Relaxed structures from a DFT study of P on As's site at the Ga core of the perfect 60° dislocation in GaAs (F-43m)

They can include metastable forms and reference structures, such as a clean host or a free molecule. Learned potentials proposed many of the starting structures, and made any amorphous part.

The defect in the dipole's cell (As287Ga288P), relaxed in r2SCAN:
576
Lattice="18.9511 -19.7375 -0.8986 22.6495 19.7375 0.508 0 0 16.0337" pbc="T T T"
As 24.822 -0.43 -0.228
As 23.016 -3.707 0.013
Ga 18.337 -2.878 -0.001
Ga 25.321 -2.867 0.015
Ga 23.182 -6.171 0.142
As 16.101 -3.753 0.086
As 20.647 -16.86 0.211
Ga 23.028 -16.026 0.207
As 23.192 -13.558 0.237
As 25.609 -10.274 0.231
Ga 20.929 -9.452 0.223
As 20.876 -6.991 0.163
As 27.959 -6.919 0.207
Ga 16.269 -6.193 0.224
As 30.337 -3.433 0.19
Ga 16.125 -16.035 0.269
As 16.278 -13.581 0.328
Ga 25.556 -12.766 0.252
Ga 18.582 -12.74 0.266
As 18.625 -10.285 0.267
Ga 27.956 -9.439 0.271
Ga 30.301 -5.991 0.273
Ga 14.07 -9.479 0.387
As 14.013 -7.057 0.391
Ga 11.645 -3.018 0.417
As 11.138 -0.643 0.385
As 11.785 -10.288 0.512
Ga 32.878 -2.738 0.495
Ga 9.474 -6.37 0.622
As 7.161 -7.05 0.726
As 9.471 -3.987 0.746
As 40.428 -0.437 0.665
As 33.503 -0.317 0.739
Ga 35.915 0.444 0.694
As 36.463 2.868 0.839
Ga 5.166 -2.861 0.877
Ga 1.2 0.441 1.048
Ga 32.139 3.972 1.01
Ga 34.446 7.044 0.962
As 5.708 -0.444 1.074
Ga 8.135 0.329 1.068
As 8.824 2.742 1.139
As 29.903 3.113 1.146
As 32.132 6.36 1.061
Ga 27.56 7.076 1.241
Ga 29.812 10.281 1.165
Ga 11.358 3.45 1.265
As 11.317 6.002 1.25
Ga 13.652 6.924 1.327
As 13.659 9.445 1.275
As 27.519 9.496 1.258
Ga 16.004 10.269 1.349
Ga 25.322 13.578 1.341
Ga 25.445 3.746 1.413
As 18.415 6.169 1.407
As 25.311 6.191 1.353
Ga 20.707 7.052 1.402
P 20.669 9.446 1.377
Ga 22.911 10.257 1.352
As 23.016 12.72 1.382
As 16.066 12.758 1.355
Ga 18.427 13.556 1.398
As 25.498 16.032 1.421
As 14.449 -0.54 1.545
As 16.259 2.844 1.462
As 23.209 2.866 1.504
Ga 18.563 3.699 1.491
As 18.622 16.02 1.46
Ga 20.997 16.863 1.467
Ga 16.678 0.392 1.668
Ga 23.619 0.425 1.733
As 21.364 -0.439 1.75
As 28.274 -0.356 1.774
As 19.521 -3.715 2.025
Ga 21.796 -2.88 1.986
As 26.605 -3.655 2.064
Ga 14.934 -2.926 2.072
Ga 28.949 -2.769 2.122
Ga 30.269 0.906 2.067
Ga 19.539 -16.023 2.223
Ga 22.042 -12.734 2.241
As 22.095 -10.268 2.229
Ga 24.425 -9.453 2.225
As 17.422 -7.013 2.228
As 24.39 -6.976 2.162
Ga 19.7 -6.17 2.16
Ga 26.717 -6.136 2.187
As 17.202 -16.883 2.26
As 19.712 -13.564 2.263
Ga 15.183 -12.729 2.347
As 29.121 -10.317 2.294
Ga 17.485 -9.459 2.277
As 31.478 -6.886 2.308
As 15.2 -10.294 2.376
Ga 12.871 -6.263 2.413
As 12.751 -3.85 2.4
Ga 10.639 -9.52 2.54
Ga 33.856 -6.122 2.453
As 34.015 -3.637 2.506
As 10.614 -7.122 2.599
Ga 36.453 -2.864 2.57
As 36.971 -0.433 2.688
Ga 39.354 0.421 2.678
Ga 6.071 -6.208 2.755
Ga 8.46 -3.096 2.792
Ga 32.571 0.732 2.787
As 6.157 -3.777 2.856
Ga 35.465 3.789 2.864
As 35.541 6.212 2.944
As 2.271 -0.417 3.046
As 33.173 3.087 2.982
As 9.049 -0.729 3.094
Ga 4.65 0.435 3.076
As 5.207 2.863 3.107
Ga 7.655 3.62 3.138
Ga 30.996 7.117 3.089
As 30.963 9.518 3.147
Ga 28.761 3.906 3.167
As 7.762 6.112 3.162
As 28.717 6.313 3.227
Ga 10.141 6.89 3.234
As 12.67 2.706 3.308
As 24.095 9.457 3.339
Ga 19.541 10.242 3.327
Ga 12.49 10.32 3.259
Ga 26.38 10.306 3.272
As 26.422 12.741 3.329
Ga 13.147 0.235 3.427
As 26.597 2.916 3.423
Ga 14.99 3.638 3.423
As 14.88 6.124 3.354
As 21.875 6.178 3.401
Ga 17.207 6.968 3.396
Ga 24.158 7.01 3.362
As 17.197 9.444 3.352
As 19.577 12.714 3.39
Ga 21.9 13.562 3.393
Ga 24.432 16.888 3.44
As 19.766 2.862 3.521
Ga 22.034 3.718 3.486
As 22.097 16.02 3.46
As 17.9 -0.443 3.72
Ga 20.159 0.414 3.713
Ga 27.043 0.5 3.725
As 24.823 -0.43 3.78
As 23.016 -3.707 4.021
Ga 18.337 -2.878 4.007
Ga 25.321 -2.868 4.024
As 16.102 -3.753 4.094
As 20.647 -16.861 4.219
Ga 23.028 -16.026 4.215
As 23.192 -13.558 4.245
As 25.61 -10.274 4.24
Ga 20.929 -9.452 4.232
As 20.876 -6.991 4.172
As 27.96 -6.919 4.215
Ga 16.269 -6.193 4.232
Ga 23.182 -6.171 4.15
As 30.338 -3.433 4.198
Ga 16.125 -16.036 4.278
As 16.277 -13.581 4.336
Ga 25.556 -12.766 4.26
Ga 18.582 -12.741 4.275
As 18.625 -10.285 4.276
Ga 27.956 -9.439 4.279
Ga 30.302 -5.991 4.281
Ga 14.07 -9.479 4.395
As 14.013 -7.057 4.399
Ga 11.645 -3.018 4.425
As 11.138 -0.643 4.393
As 11.785 -10.288 4.521
Ga 32.878 -2.738 4.503
Ga 9.473 -6.37 4.63
As 7.16 -7.05 4.734
As 40.428 -0.438 4.672
As 33.503 -0.317 4.748
Ga 35.915 0.445 4.703
As 9.471 -3.987 4.754
As 36.463 2.868 4.848
Ga 5.169 -2.857 4.886
Ga 32.139 3.972 5.018
Ga 34.445 7.044 4.97
As 5.71 -0.441 5.082
Ga 8.136 0.33 5.076
Ga 1.2 0.441 5.056
As 8.824 2.743 5.147
As 32.132 6.36 5.07
As 29.903 3.112 5.154
Ga 27.56 7.077 5.248
Ga 29.808 10.281 5.171
Ga 11.359 3.451 5.274
As 11.318 6.003 5.258
Ga 13.654 6.924 5.335
As 13.667 9.446 5.28
As 27.513 9.497 5.261
Ga 25.329 13.588 5.35
Ga 25.443 3.745 5.42
As 18.406 6.154 5.415
As 25.312 6.19 5.361
Ga 20.713 6.985 5.411
As 20.668 9.444 5.368
Ga 16.016 10.272 5.351
Ga 22.971 10.279 5.36
As 23.026 12.737 5.389
As 16.066 12.759 5.361
Ga 18.429 13.545 5.4
As 25.502 16.04 5.429
As 16.253 2.835 5.471
As 23.207 2.868 5.508
Ga 18.554 3.689 5.5
As 18.624 16.012 5.464
Ga 20.997 16.861 5.474
As 14.446 -0.544 5.553
Ga 16.675 0.387 5.676
Ga 23.618 0.427 5.739
As 21.364 -0.439 5.758
As 28.274 -0.356 5.783
As 19.521 -3.716 6.033
Ga 21.796 -2.88 5.995
As 26.605 -3.655 6.072
Ga 14.933 -2.929 6.081
Ga 28.95 -2.769 6.13
Ga 30.269 0.906 6.077
Ga 19.539 -16.023 6.231
Ga 22.042 -12.734 6.25
As 22.095 -10.268 6.238
Ga 24.426 -9.453 6.234
As 17.422 -7.013 6.236
As 24.391 -6.976 6.17
Ga 19.7 -6.17 6.168
Ga 26.718 -6.136 6.195
As 17.203 -16.884 6.268
As 19.712 -13.564 6.272
As 29.124 -10.317 6.301
Ga 17.485 -9.459 6.285
As 31.479 -6.886 6.316
Ga 15.183 -12.729 6.355
As 15.2 -10.295 6.384
Ga 12.87 -6.264 6.421
As 12.75 -3.852 6.408
Ga 10.637 -9.521 6.547
Ga 33.857 -6.123 6.462
As 34.017 -3.638 6.514
As 10.613 -7.123 6.607
Ga 36.455 -2.868 6.576
As 36.972 -0.436 6.694
Ga 39.355 0.42 6.686
Ga 6.073 -6.208 6.763
Ga 8.46 -3.096 6.8
Ga 32.571 0.731 6.796
As 6.158 -3.777 6.864
Ga 35.464 3.789 6.873
As 33.172 3.087 6.991
As 35.541 6.211 6.953
As 9.049 -0.729 7.103
As 2.272 -0.415 7.055
Ga 4.651 0.436 7.085
As 5.207 2.864 7.116
Ga 7.655 3.62 7.146
Ga 30.995 7.117 7.097
Ga 28.76 3.907 7.175
As 7.762 6.113 7.17
As 28.716 6.314 7.235
Ga 10.142 6.89 7.242
As 30.961 9.518 7.153
As 12.669 2.705 7.316
Ga 12.494 10.319 7.265
Ga 26.391 10.307 7.286
As 26.424 12.742 7.337
Ga 13.146 0.234 7.435
As 26.596 2.916 7.431
Ga 14.988 3.636 7.432
As 14.88 6.123 7.363
As 21.882 6.162 7.42
Ga 17.207 6.965 7.406
Ga 24.16 7.008 7.37
As 17.182 9.443 7.37
As 24.111 9.457 7.356
Ga 19.509 10.263 7.381
As 19.573 12.727 7.406
Ga 21.902 13.564 7.403
Ga 24.433 16.889 7.449
As 19.765 2.859 7.529
Ga 22.038 3.706 7.5
As 22.097 16.022 7.469
As 17.899 -0.446 7.728
Ga 20.158 0.412 7.721
Ga 27.043 0.5 7.734
As 24.822 -0.43 7.787
As 23.016 -3.707 8.029
Ga 18.336 -2.88 8.015
Ga 25.321 -2.867 8.031
As 16.101 -3.754 8.103
As 20.648 -16.86 8.227
Ga 23.028 -16.025 8.224
As 25.611 -10.274 8.248
Ga 20.929 -9.452 8.24
As 20.876 -6.991 8.18
As 27.961 -6.919 8.224
Ga 16.268 -6.194 8.24
Ga 23.182 -6.171 8.158
As 30.338 -3.434 8.207
Ga 16.125 -16.037 8.286
As 16.277 -13.582 8.344
As 23.192 -13.558 8.253
Ga 25.557 -12.766 8.269
Ga 18.582 -12.741 8.283
As 18.625 -10.285 8.284
Ga 27.959 -9.439 8.288
Ga 30.303 -5.991 8.29
Ga 14.068 -9.48 8.403
As 14.012 -7.058 8.407
Ga 11.645 -3.019 8.434
As 11.138 -0.644 8.402
As 11.783 -10.288 8.529
Ga 32.879 -2.739 8.512
Ga 9.474 -6.37 8.639
As 7.161 -7.049 8.743
As 40.428 -0.437 8.681
Ga 35.917 0.441 8.711
As 9.471 -3.987 8.762
As 33.504 -0.318 8.756
Ga 5.17 -2.857 8.894
As 36.463 2.865 8.856
Ga 32.138 3.972 9.026
Ga 34.445 7.044 8.979
As 5.71 -0.441 9.091
Ga 8.136 0.33 9.085
Ga 1.2 0.442 9.065
As 32.131 6.361 9.078
As 8.824 2.743 9.156
As 29.901 3.114 9.163
Ga 29.812 10.281 9.182
Ga 11.358 3.45 9.282
As 11.317 6.002 9.267
Ga 13.653 6.923 9.344
Ga 27.561 7.077 9.258
As 13.661 9.445 9.292
As 27.52 9.496 9.275
Ga 25.444 3.744 9.43
As 18.405 6.152 9.424
As 25.313 6.189 9.37
Ga 20.711 6.984 9.42
As 20.668 9.444 9.393
Ga 16.005 10.271 9.366
Ga 22.972 10.281 9.369
As 23.027 12.737 9.398
As 16.065 12.759 9.372
Ga 18.426 13.554 9.414
Ga 25.331 13.589 9.358
As 25.503 16.04 9.438
As 16.253 2.834 9.479
As 23.209 2.862 9.521
Ga 18.554 3.687 9.508
As 18.623 16.018 9.476
Ga 20.997 16.863 9.484
As 14.446 -0.544 9.562
Ga 16.675 0.386 9.685
Ga 23.619 0.423 9.749
As 21.363 -0.44 9.767
As 28.274 -0.355 9.791
As 19.52 -3.716 10.042
Ga 21.795 -2.881 10.003
As 26.604 -3.654 10.081
Ga 14.933 -2.93 10.089
Ga 28.949 -2.769 10.139
Ga 30.269 0.907 10.084
Ga 19.539 -16.023 10.24
As 22.095 -10.268 10.246
Ga 24.426 -9.453 10.242
As 17.422 -7.014 10.245
As 24.391 -6.976 10.179
Ga 19.7 -6.171 10.176
Ga 26.717 -6.135 10.204
As 17.203 -16.884 10.277
As 19.712 -13.564 10.28
Ga 22.042 -12.734 10.258
As 29.124 -10.317 10.312
Ga 17.484 -9.46 10.293
As 31.479 -6.886 10.326
Ga 15.183 -12.729 10.363
As 15.2 -10.295 10.392
Ga 12.87 -6.265 10.43
As 12.75 -3.852 10.417
Ga 33.857 -6.123 10.472
As 34.017 -3.638 10.524
Ga 10.637 -9.521 10.557
As 10.613 -7.123 10.616
Ga 36.455 -2.868 10.59
As 36.972 -0.436 10.705
Ga 39.355 0.42 10.695
Ga 6.073 -6.207 10.772
Ga 8.461 -3.096 10.809
Ga 32.571 0.731 10.804
As 6.158 -3.776 10.873
Ga 35.464 3.788 10.88
As 33.172 3.087 10.998
As 35.541 6.211 10.961
As 9.049 -0.728 11.111
As 2.272 -0.415 11.064
Ga 4.651 0.436 11.093
As 5.207 2.864 11.124
Ga 30.995 7.118 11.106
Ga 7.655 3.62 11.155
Ga 28.76 3.907 11.185
As 7.762 6.113 11.179
As 28.716 6.314 11.245
As 30.961 9.518 11.165
As 12.669 2.705 11.325
Ga 10.142 6.89 11.251
Ga 12.494 10.319 11.278
Ga 26.392 10.307 11.296
As 26.424 12.742 11.346
Ga 13.146 0.233 11.444
As 26.596 2.916 11.44
Ga 14.988 3.636 11.44
As 14.88 6.122 11.372
As 21.881 6.162 11.43
Ga 17.207 6.965 11.416
Ga 24.16 7.008 11.378
As 17.182 9.443 11.38
As 24.111 9.457 11.365
Ga 19.51 10.262 11.406
As 19.573 12.727 11.417
Ga 21.902 13.563 11.413
As 19.765 2.859 11.538
Ga 22.038 3.706 11.51
As 22.097 16.021 11.478
Ga 24.433 16.889 11.458
As 17.899 -0.446 11.737
Ga 20.158 0.412 11.73
Ga 27.043 0.501 11.743
As 24.822 -0.429 11.799
As 23.016 -3.707 12.038
Ga 18.337 -2.88 12.024
Ga 25.321 -2.867 12.041
As 16.101 -3.754 12.111
As 20.647 -16.861 12.236
Ga 23.028 -16.026 12.233
Ga 20.929 -9.452 12.248
As 20.876 -6.991 12.189
As 27.96 -6.919 12.232
Ga 16.269 -6.194 12.249
Ga 23.182 -6.171 12.167
As 30.338 -3.433 12.215
Ga 16.125 -16.036 12.294
As 23.192 -13.558 12.262
Ga 25.556 -12.766 12.277
Ga 18.582 -12.741 12.292
As 18.625 -10.285 12.292
As 25.61 -10.274 12.256
Ga 27.956 -9.439 12.296
Ga 30.302 -5.991 12.298
As 16.277 -13.581 12.353
Ga 14.07 -9.48 12.412
As 14.012 -7.058 12.416
Ga 11.644 -3.019 12.442
As 11.138 -0.644 12.411
As 11.785 -10.288 12.537
Ga 32.878 -2.738 12.521
Ga 9.473 -6.37 12.648
As 40.428 -0.438 12.691
Ga 35.915 0.444 12.719
As 7.16 -7.05 12.752
As 9.47 -3.988 12.771
As 33.502 -0.317 12.764
Ga 5.169 -2.857 12.902
As 36.463 2.868 12.864
Ga 32.139 3.971 13.035
Ga 34.445 7.044 12.987
As 5.71 -0.441 13.099
Ga 8.136 0.33 13.093
Ga 1.2 0.441 13.074
As 32.132 6.36 13.087
As 8.824 2.743 13.164
As 29.903 3.112 13.171
Ga 29.808 10.281 13.193
Ga 11.359 3.45 13.291
As 11.318 6.003 13.276
Ga 27.56 7.078 13.267
As 13.667 9.446 13.305
As 27.513 9.497 13.288
Ga 25.444 3.746 13.439
As 18.406 6.154 13.434
As 25.312 6.19 13.379
Ga 13.654 6.924 13.353
Ga 20.712 6.985 13.43
As 20.667 9.445 13.419
Ga 16.016 10.271 13.381
Ga 22.971 10.279 13.378
As 23.026 12.736 13.408
As 16.066 12.759 13.382
Ga 18.429 13.545 13.429
Ga 25.329 13.588 13.366
As 25.502 16.04 13.446
As 16.253 2.835 13.488
As 23.207 2.87 13.535
Ga 18.554 3.689 13.516
As 18.624 16.012 13.488
Ga 20.997 16.861 13.493
As 14.446 -0.544 13.57
Ga 16.675 0.387 13.693
As 21.364 -0.438 13.776
As 28.274 -0.355 13.8
Ga 23.617 0.428 13.76
Ga 21.795 -2.879 14.012
As 19.521 -3.715 14.05
As 26.605 -3.655 14.089
Ga 14.933 -2.929 14.097
Ga 28.949 -2.769 14.147
Ga 30.269 0.906 14.094
Ga 19.539 -16.023 14.248
As 24.39 -6.976 14.187
Ga 19.7 -6.17 14.185
Ga 26.717 -6.135 14.212
As 17.202 -16.883 14.285
As 19.712 -13.564 14.288
Ga 22.042 -12.734 14.267
As 22.095 -10.268 14.255
As 29.121 -10.317 14.319
Ga 17.485 -9.459 14.302
Ga 24.425 -9.453 14.25
As 17.422 -7.013 14.253
As 31.478 -6.886 14.333
Ga 15.183 -12.729 14.372
As 15.2 -10.294 14.401
Ga 12.871 -6.264 14.438
As 12.75 -3.852 14.425
Ga 33.856 -6.122 14.481
As 34.015 -3.637 14.531
Ga 10.639 -9.521 14.565
As 10.614 -7.123 14.624
Ga 36.453 -2.864 14.595
As 36.971 -0.433 14.712
Ga 39.354 0.421 14.703
Ga 6.071 -6.209 14.781
Ga 8.46 -3.096 14.818
Ga 32.571 0.732 14.813
As 6.157 -3.778 14.881
Ga 35.465 3.789 14.888
As 33.173 3.087 15.007
As 35.541 6.212 14.97
As 9.049 -0.729 15.12
As 2.272 -0.417 15.073
Ga 4.65 0.435 15.102
As 5.207 2.863 15.133
Ga 30.996 7.117 15.115
Ga 7.655 3.62 15.163
Ga 28.761 3.906 15.193
As 7.762 6.112 15.187
As 30.963 9.518 15.172
As 12.67 2.706 15.334
As 28.717 6.313 15.253
Ga 10.141 6.89 15.259
Ga 12.49 10.32 15.284
Ga 26.38 10.306 15.311
As 26.597 2.916 15.448
Ga 14.99 3.638 15.449
As 14.88 6.124 15.38
As 21.875 6.178 15.448
Ga 17.207 6.968 15.425
Ga 24.158 7.01 15.386
As 17.198 9.444 15.397
As 24.095 9.457 15.383
As 19.578 12.715 15.433
As 26.422 12.741 15.354
Ga 21.901 13.563 15.424
Ga 13.147 0.235 15.453
As 19.766 2.862 15.546
Ga 22.034 3.718 15.525
Ga 19.541 10.243 15.46
As 22.097 16.021 15.487
Ga 24.432 16.888 15.466
As 17.9 -0.443 15.745
Ga 20.159 0.414 15.738
Ga 27.043 0.5 15.751
